LiAgSb [F-43m] by DFT-r2SCAN => density 6.06 g/cm³, energy above competing phases 41 meV/atom, cohesive energy 2.63 eV/atom, states at Fermi level 0.41 per eV per atom
CaMgSi [Pnma] by DFT-PBEsol => density 2.29 g/cm³, states at Fermi level 0.06 per eV per atom
KTiNi5Te2 [P4/mmm] by r2SCAN+rVV10 => density 6.69 g/cm³, energy above competing phases 63 meV/atom, cohesive energy 4.37 eV/atom, states at Fermi level 0.31 per eV per atom
Cs2Zn10P3Br13 [Cm] by r2SCAN+rVV10 => density 4.29 g/cm³, energy above competing phases 4 meV/atom, cohesive energy 2.71 eV/atom
Mg9Se8Br2 [R-3m] by r2SCAN+rVV10 => density 4.15 g/cm³, energy above competing phases 1 meV/atom, cohesive energy 3.66 eV/atom
Zr5Ir3B [P63/mcm] by DFT-r2SCAN => density 10.87 g/cm³, energy above competing phases 144 meV/atom, cohesive energy 6.97 eV/atom, states at Fermi level 1.01 per eV per atom
Li7B2 [Pmmn] by DFT-r2SCAN => density 0.80 g/cm³, energy above competing phases 25 meV/atom, cohesive energy 2.69 eV/atom, states at Fermi level 0.31 per eV per atom
Li4Ba [I4/mmm] by DFT-r2SCAN => density 1.72 g/cm³, energy above competing phases 38 meV/atom, states at Fermi level 0.55 per eV per atom
NaHgAs [P4/nmm] by DFT-r2SCAN => density 6.91 g/cm³, energy above competing phases 100 meV/atom, cohesive energy 1.72 eV/atom, states at Fermi level 0.08 per eV per atom
CuPt3O4 [Pm-3n] by DFT-r2SCAN => density 12.82 g/cm³, energy above competing phases 145 meV/atom, cohesive energy 4.48 eV/atom, states at Fermi level 0.44 per eV per atom
NaLiSiS3 [Cc] by DFT-r2SCAN => density 1.97 g/cm³, cohesive energy 3.88 eV/atom
CsNi2Te3 [P-3m1] by r2SCAN+rVV10 => density 5.77 g/cm³, energy above competing phases 44 meV/atom, cohesive energy 3.48 eV/atom
WSI [F-43m] by DFT-r2SCAN => density 8.01 g/cm³, energy above competing phases 76 meV/atom, cohesive energy 4.57 eV/atom
YZn5 [P6/mmm] by DFT-r2SCAN => density 6.96 g/cm³, states at Fermi level 0.30 per eV per atom
Tl2O [R-3m] by r2SCAN+rVV10 => density 10.36 g/cm³, energy above competing phases -82 meV/atom, cohesive energy 3.20 eV/atom [expt.: density 10.45 g/cm³, cohesive energy 2.69 eV per atom (heats of formation)]
CaMgTi2O6 [P42/nmc] by DFT-r2SCAN => density 4.05 g/cm³, cohesive energy 6.33 eV/atom